Within r2SCAN+U, trigonal PbCrPuO6 (lead chromium plutonium oxide) (P-31c) is found to have a Pb 6s electron count per atom (filled states) of 1.8, a centre of gravity of the occupied Pb 6s states with respect to the top of the valence band of -5.55 eV, a Pb 6p electron count per atom (filled states) of 0.7, a centre of gravity of the occupied Pb 6p states with respect to the top of the valence band of -3.91 eV, a Cr 3d electron count per atom (filled states) of 4.1 and a centre of gravity of the occupied Cr 3d states with respect to the top of the valence band of -2.41 eV. monoclinic K2MnZr2S6 (potassium manganese zirconium sulfide) (C2/m) was studied in r2SCAN+rVV10, where its K 3p electron count per atom (filled states) equals 6.0, its centre of gravity of the occupied K 3p states with respect to the top of the valence band equals -13.71 eV, its Mn 3d electron count per atom (filled states) equals 5.3, its centre of gravity of the occupied Mn 3d states with respect to the top of the valence band equals -2.53 eV, its Zr 4d electron count per atom (filled states) equals 2.6 and its S 3p electron count per atom (filled states) equals 4.9. triclinic CaUO2(SeO3)2 (P-1) was studied in r²SCAN, where its O 2p electron count per atom (filled states) equals 4.7 and its centre of gravity of the occupied O 2p states with respect to the top of the valence band equals -2.51 eV. Within r²SCAN, cubic Ta-V-W-Mo compound TaVWMo (F-43m) is found to have a Ta 5d electron count per atom (filled states) of 4.0, a barycentre of the filled part of the Ta 5d band referenced to the Fermi energy of -2.07 eV, a V 3d electron count per atom (filled states) of 3.9, a barycentre of the filled part of the V 3d band referenced to the Fermi energy of -1.35 eV, a W 5d electron count per atom (filled states) of 4.9 and a barycentre of the filled part of the W 5d band referenced to the Fermi energy of -2.27 eV. orthorhombic La2NCl2F (Ibam) was studied in r²SCAN, where its La 5d electron count per atom (filled states) equals 1.4, its centre of gravity of the occupied La 5d states with respect to the top of the valence band equals -2.58 eV, its La 4f electron count per atom (filled states) equals 0.2, its centre of gravity of the occupied La 4f states with respect to the top of the valence band equals -1.30 eV, its N 2p electron count per atom (filled states) equals 3.8 and its centre of gravity of the occupied N 2p states with respect to the top of the valence band equals -0.63 eV. Within r²SCAN, tetragonal Ni-Cu-Zn-Ga compound NiCuZnGa (P4mm) is found to have a Ga 4s electron count per atom (filled states) of 1.2, a barycentre of the filled part of the Ga 4s band referenced to the Fermi energy of -7.68 eV, a Ga 4p electron count per atom (filled states) of 2.7 and a barycentre of the filled part of the Ga 4p band referenced to the Fermi energy of -4.58 eV. cubic Sc2PdGe (scandium palladium germanide) (Fm-3m) was studied in r²SCAN, where its Ge 4p electron count per atom (filled states) equals 3.4 and its barycentre of the filled part of the Ge 4p band referenced to the Fermi energy equals -3.11 eV. Within r2SCAN+rVV10, monoclinic Tl3Pb2NpTe6 (thallium lead neptunium telluride) (C2/m) is found to have a Np 6d electron count per atom (filled states) of 2.4, a Np 5f electron count per atom (filled states) of 4.0, a barycentre of the filled part of the Np 5f band referenced to the Fermi energy of -1.05 eV, a Te 5s electron count per atom (filled states) of 1.7, a barycentre of the filled part of the Te 5s band referenced to the Fermi energy of -10.45 eV and a Te 5p electron count per atom (filled states) of 4.3.